Calculated properties

TM predicts that Nb5Cu (P4/mmm) has a volume of 16.8 Å³ per atom.
r2SCAN gives Y2AsTe (R-3m) a volume of 27.0 Å³ per atom.
PET-OMat-S (machine-learned potential) predicts that monoclinic Ga2CrN3 (C2/m, No. 12) has a volume of 9.6 Å³ per atom.
MACE-MPA-0 (machine-learned potential) predicts that RhCuAg3 (Cm) has a volume of 16.1 Å³ per atom.